formula & space group & case & functional & cell volume per atom [Å3/atom] \\
\hline
HfO$_{8}$Zr$_{3}$ & Amm2, #38 & +3% equibiaxial strain in (001) & DFT-PBEsol & 11.6 \\